Crystal & Method & Remark & Allen-Feldman thermal conductivity at 300 K [W/mK] & D$_{th}$ at 300 K [mm²/s] \\
\hline
Hf$_{0.55}$Mg$_{0.4}$La$_{0.05}$O$_{1.58}$ glass & r2SCAN+rVV10 & a learned potential made the glass; this method failed its lab check; its conductivities tend to be low & 0.838 & 0.329 \\
In$_{0.4}$Ga$_{0.32}$Zn$_{0.28}$O$_x$ glass & r2SCAN+rVV10 & a learned potential made the glass; this method failed its lab check; its conductivities tend to be low & 0.802 & 0.307 \\
In$_{0.88}$Si$_{0.06}$Zn$_{0.06}$O$_{1.5}$ glass & r2SCAN+rVV10 & a learned potential made the glass; this method failed its lab check; its conductivities tend to be low & 0.760 & 0.309 \\
La$_{0.59}$Hf$_{0.29}$Al$_{0.12}$O$_{1.65}$ glass & r2SCAN+rVV10 & a learned potential made the glass; this method failed its lab check; its conductivities tend to be low & 0.739 & 0.334 \\